Computed values

| crystal | space group | case | functional | remark | work function [eV] |
|---|---|---|---|---|---|
| RaN2(010) slab | C2/c, monoclinic | 4.5-Å-thick slab | rMS-RPBEl | - | 1.2 |
| Pd2TeSe6(11-20) slab | P-31m, trigonal | 13.4-Å-thick slab | DFT-PBEsol | - | 4.9 |
| MoCrCN(11-20) slab | P3m1, trigonal | 5.6-Å-thick slab | r2SCAN+rVV10 | - | 4.2 |
| Sc3Sb2S | P-3m1 | (11-20) surface, 7.8 Å film | optB88-vdW | - | 4.2 |
| Ca3YZr2N6 | C2/m | (010) surface, 5.0 Å film | DFT-r2SCAN | - | 3.7 |
| DyCd2 | P6/mmm | (11-20) surface, 4.9 Å film | BEEF-vdW | - | 3.7 |
| IrScO4(001) slab | P21/c, monoclinic | 10.5-Å-thick slab | DFT-r2SCAN | - | 5.7 |
| VZr2S4Te2 | - | 2D sheet | DFT-HSE06 | doubtful | 6.1 |